RPBE-D3//r2SCAN+rVV10 predicts that MoO₂Cl₂ on the fully Si–OH terminated Si(111) surface (coverage 0.87 per nm², reacted: split into MoOCl2 (on O) and O (on Si), 1 Mo-O bond opened) (remark: not checked against measurements; an idealized termination; other products may be lower) has a reactive chemisorption energy, gas-phase reference (negative = exothermic) of -0.67 eV.
HSE06-D3(BJ) on r2SCAN+rVV10 geometries gives one F atom on free-standing graphene with a six-atom hole (one ring) whose 6 rim atoms each carry one F (remark: r2SCAN+rVV10 missed the one such barrier measured; changing places with one of the sheet's atoms may be far easier; changing places with one of the sheet's atoms is probably far easier; partly strain, at r2SCAN+rVV10's lattice constant) a TS energy for crossing the sheet (free-atom reference) of 0.65 eV, an energy of the penetration transition state referenced to ½ F₂ of 1.41 eV and a transition-state energy for passing through, relative to an adatom on the pristine sheet of 1.89 eV.
LDA predicts that an antiparallel bilayer of GaSe-type AlSe on HfSe2 in AbC AccA stacking (sites lettered from the bottom, anions in capitals, strained to a common lattice) (remark: not checked against measurements) has a valence band edge E_v relative to the vacuum above the top surface of -5.496 eV and a CBM energy referenced to the top-surface vacuum level of -5.179 eV.
harmonic transition-state theory on RPBE//rev-vdW-DF2 predicts that SiH₄* dissociation to SiH₃* + H* on Cl/Ru(0001) with 6.9 Cl atoms/nm² (1.02 nm² cell) has a log10 of the reverse reaction rate per site in s⁻¹ at unit coverages and 300 °C of 9.8.
PBEsol gives diffusion of the interstitial H along the Σ5 (210)[001] symmetric tilt grain boundary in rock-salt TiN (remark: not checked against measurements) a segregation energy relative to the same defect in bulk TiN (negative = favourable) of -2.53 eV.
rev-vdW-DF2 with spin-orbit coupling predicts that a bilayer of ZrSSe (Se-Zr-S from the bottom) on PtSe2 in AbC AcB stacking (sites lettered from the bottom, anions in capitals, strained to a common lattice) (remark: not checked against measurements; rough, as the gap is nearly or fully closed) has an E_VBM relative to the top-surface vacuum level, at k = Γ + 0.24(K − Γ) of -5.494 eV, a wavefunction weight on layer 1 from the bottom at the valence band edge E_v of 85 %, a wavefunction weight on layer 2 from the bottom at the valence band edge E_v of 15 %, a conduction band edge at M with respect to the vacuum level above the slab of -5.347 eV, a share of the CBM partial charge density in layer 1 from the bottom of 1 % and a share of the CBM partial charge density in layer 2 from the bottom of 99 %.
rev-vdW-DF2 predicts that Al(N(CH3)2)3 adsorbed on Al-terminated RuAl(100) precovered with 1.9 acac per nm² (1.61 nm² cell, acac: acetylacetonate) has a net atoms-in-molecules (AIM) charge of the adsorbate of -0.52 e, an adsorption-induced work function change of 0.01 eV and a highest unscaled harmonic adsorbate frequency ω_max of 3163 cm⁻¹.
r2SCAN+rVV10 gives the reaction Si-O + HBr → Si-Br + H-O of one molecule with one Si-O bond in a-SiO₂ (1 OH per 6 Si, Si₃₆O₇₅H₆ supercell) (at one 1.61 Å bond picked for a low product, with the attacked Si bonded to 4 O, and the leaving O to 2 Si at an angle of 141° to the bond, in the product) (remark: the glass is a bond-switching model) a distance between the attacked Si and the leaving O of 3.16 Å, a distance between the attacked Si and the Br of the molecule of 2.20 Å, a distance between the Br of the molecule and the transferred H of 3.18 Å and an interatomic distance between the departing O and the migrating H of 0.97 Å.
HSE06-D3(BJ)//r2SCAN+rVV10 predicts that the etch step *In + *OH + HCl(g) → *In-Cl + H2O(g) (HCl turning OH into H2O, with its Cl going to In; once the site has reacted with 1 HCl) on pristine amorphous InGaZnO₄ surface (1.16 nm² cell) (remark: not checked against measurements; a higher saddle may lie on the way; one patch of a glass that a learned potential made; other bonds change too; the path doesn't form the gaseous product; the reference surface relaxed to a lower form) has an overall barrier including desorption (largest rise from any state to a later one) of 1.20 eV.
r2SCAN predicts that an O atom (bonded to 2 In and 2 Zn; 3.16 Å from the defect) at interstitial H (charge -1; as H on metal; nearest metals Zn at 1.6 Å, In at 2.3 Å, In at 2.6 Å, Zn at 3.7 Å and Ga at 3.7 Å) in amorphous 3:1:1 indium-gallium-zinc oxide (remark: such values missed their lab check; a learned potential made the glass; usually not the lowest form at this charge; includes a lasting rearrangement of the glass) has a C_Q(¹⁷O) of 2.47 MHz and a quadrupolar asymmetry of 0.70.
r2SCAN predicts that an O atom (bonded to 1 In, 1 Ga and 2 Zn; to 1 In, 1 Ga and 1 Zn without the defect; 3.96 Å from the defect) at interstitial H (charge +1; as a hydroxyl; nearest metals Ga at 2.3 Å, In at 2.6 Å, In at 2.7 Å, In at 2.9 Å and In at 2.9 Å) in amorphous 2:3:1 indium-gallium-zinc oxide (remark: such values missed their lab check; a learned potential made the glass) has a C_Q(¹⁷O) of -2.37 MHz and a quadrupolar asymmetry of 0.89.
HSE06 ΔSCF on r2SCAN geometries predicts that Cu on the In site in ZB InP (charge -2, atom: P with 1 Cu at 2.30 Å and 3 In at 2.53 to 2.54 Å, 2.3 Å from the defect) (remark: such values missed their lab check, which had only other elements; one k-point can split like atoms by about 0.3 eV) has an E_B(P 2p) − E_B(P 2p, perfect crystal) of -0.78 eV.
transition-state theory on RPBE with r2SCAN+rVV10's prefactor gives a single Zr adatom at a B step (with a triangular microfacet) of Al(111) (remark: the same calculation in r2SCAN+rVV10 missed its lab check on barriers; the adatom is metastable, as it's lower once it enters or rearranges the surface) a step-down hop rate per path at 25 °C of 0.014 s⁻¹, a step-down hop rate per path at 100 °C of 9.7 s⁻¹, a step-down hop rate per path at 250 °C of 17000 s⁻¹ and a step-down hop rate per path at 400 °C of 1.1e+06 s⁻¹.
rev-vdW-DF2 predicts that CH₃CH₂O adsorbed on a (111) iridium surface already carrying 1.9 ethylcyclopentadienyl ligands per square nanometer (1.61 nm² cell) has a closest O(ads)–Ir(surf) contact of 2.03 Å, a longest carbon-hydrogen bond length in the adsorbate of 1.12 Å, a d(C–C) in the adsorbate of 1.52 Å and a r(C–O) within the adsorbate of 1.40 Å.
r2SCAN predicts that B on Mg's site in MgO (Fm-3m) (net spin 1 μB at charge 0 and 0 μB at charge -1) (remark: one vibration describes it poorly; such barriers missed their lab check, and real ones can be far lower) has a classical electron capture barrier at charge 0 from the configuration coordinate diagram of 0.74 eV.
harmonic transition-state theory on RPBE//rev-vdW-DF2 predicts that the reaction SiClF3* → SiF3* + Cl* on Si-terminated ZrSi2(021) (axes c < a < b) (remark: DFT didn't follow the whole path; the reactant is unbound in this method, so this means little) has a 200 °C forward rate constant, log10(k/s⁻¹) of -0.2, a 300 °C forward rate constant, log10(k/s⁻¹) of 1.9 and a 400 °C forward rate constant, log10(k/s⁻¹) of 3.3.